1. F/Si(100)-(2×1) with F-Si-Si-F dimers, etch step (*Si)SnF3 + *Si-F → *Si + *Si + SnF4(g) (SnF4 leaving, with a neighbour's F; once the site has reacted with 2 F2; Sn in place of the reacting Si atom), 1.18 nm² surface cell: r²SCAN+rVV10 (remark: may include the relief of strain in an etched pit) zero-point correction to the reaction energy (to the separated products) -0.07 eV
2. clean AlN(0001) with N adatoms, reaction 2 N (adatoms) → N2(g) (desorption of a group V dimer) at two adatoms in neighbouring hollows (bare N and bare N), not counting the cost of moving one adatom there from the 2×2 pattern, 1.00 nm² cell: r²SCAN+rVV10 difference in zero-point energy between the separated products and the reactant state (products minus reactant) -0.15 eV
3. clean GaAs(001)-c(4×4)β, reaction PH2C(CH3)3(g) → PHC(CH3)3* + H* (dissociative adsorption) at the two atoms of one dimer (bare As and bare As), the dimer is the middle one of its block, 1.28 nm² cell: r²SCAN+rVV10 (remark: other bonds change too) zero-point vibrational energy (ZPVE) correction to the reaction energy of the product relative to the separated reactants -0.03 eV
4. (001)-(2×1) surface of Si, clean away from the reaction site, reaction H* + Br* → HBr(g) (recombinative desorption) at neighbouring atoms of two dimers in one row (Si-H and Ge-Br), 2.36 nm² surface cell: r²SCAN+rVV10 (remark: a state with two lone dangling bonds may have a lower, spin-polarized form) difference in zero-point energy between the separated products and the reactant state (products minus reactant) -0.09 eV
5. (0001)-oriented 4H-SiC in which every outermost silicon atom carries one hydrogen atom, etch step (*C)SiH3 + H(g) → *CH + SiH3(g) (H• breaking the last Si-C back bond, from the C side; once the site has reacted with 2 H2), 0.98 nm² surface cell: r²SCAN+rVV10 (remark: may include the relief of strain in an etched pit; on the hexagonally stacked one of this polytype's two terraces) vibrational zero-point energy of the separated products relative to that of the separated reactants 0.13 eV
6. hydroxylated hexagonal La<sub>2</sub>O<sub>3</sub>(0001) (10.0 OH nm⁻²), reaction O-Hf(C5H5)(NMe2)2* + H2O → O-Hf(C5H5)(NMe2)(OH)* + HNMe2 (co-reactant's ligand exchange; following O-H* + HfCp(NMe2)3 → O-Hf(C5H5)(NMe2)2* + HNMe2; the grafted Hf is bonded to one O and one OH of the surface), 1.20 nm² surface cell: r²SCAN+rVV10 (remark: other bonds change too) zero-point vibrational contribution to the energy of reaction, from isolated reactants to isolated products 0.07 eV
7. otherwise clean Ge(001)-2×1, strained by −3.0% in its plane, reaction Cl* + H* → HCl(g) (recombinative desorption) at neighbouring atoms of two dimers in one row (Ge-Cl and Ge-H), 2.41 nm² cell: r²SCAN+rVV10 (remark: a state with two lone dangling bonds may have a lower, spin-polarized form) difference in zero-point energy between the separated products and the reactant state (products minus reactant) -0.05 eV
8. Mo(110) with 3.6 F per nm² on its terrace, etch step *MoO2 + *F → MoO2F(g) (the Mo is an adatom, and takes F from the terrace), 1.12 nm² cell: r²SCAN+rVV10 (remark: the open-shell product is less sure) ZPE correction to the reaction energy toward the non-interacting products -0.01 eV
9. Si<sub>2</sub>N<sub>2</sub>O (amorphous, surface groups per nm²: 1.7 NH<sub>2</sub>, 3.4 OH, 3.4 NH), etch step (*NH)(*O)SiF2 + HF(g) + HF(g) → (*O)SiF3···*NH2 + HF(g) (HF adding across the Si-N back bond, with a second HF as the proton's relay; once the site has reacted with 1 HF), reactant geometry at the Si center: r(Si-F) = 1.58, 1.60 Å, r(Si-O) = 1.62 Å, r(Si-N) = 1.68 Å, in-plane cell area 1.18 nm²: r²SCAN+rVV10 (remark: its edge-sharing tetrahedra may be unusually reactive; one patch of a glass that a learned potential made; one site of one small amorphous model; the surface is metastable, as it has a lower form) vibrational zero-point energy of the separated products relative to that of the separated reactants 0.16 eV
10. α-cristobalite SiO<sub>2</sub>(101) surface with 4.9 single silanols/nm², etch step (*O)2SnF2 + HF(g) + H2O(g) → (*O)SnF3···*OH + H2O(g) (HF adding across the Sn-O back bond, with H2O as the proton's relay; once the site has reacted with 1 HF; Sn in place of the reacting Si atom; the site also has a dative bond to *OH), 1.63 nm² surface cell: r²SCAN+rVV10 vibrational zero-point energy of the separated products relative to that of the separated reactants 0.10 eV
11. hydroxylated rutile SnO<sub>2</sub> (110) surface with terminal and bridging OH densities of 4.7 and 4.7 nm⁻² respectively, reaction O-H* + Sn(NMe2)4 → O-Sn(NMe2)3* + HNMe2 (first ligand exchange), 1.29 nm² surface cell: r²SCAN+rVV10 (remark: other bonds change too; sensitive to the slab's thickness) zero-point vibrational contribution to the energy of reaction, from isolated reactants to isolated products 0.02 eV
12. a-Ta<sub>2</sub>O<sub>5</sub>, reaction Ta-O + H2O → Ta-OH + H-O of one molecule with one Ta-O bond, scissile bond of 1.92 Å chosen to give a low-energy product, attacked Ta center 6-fold coordinated by O, departing O 2-fold by Ta with a bond angle of 143°: r²SCAN+rVV10 (remark: a learned potential made the glass; other bonds change too; the attacked bond doesn't fully break) ZPVE contribution to the reaction energy ΔE<sub>r</sub> (w.r.t. the gas-phase reactant and guest-free glass) 0.11 eV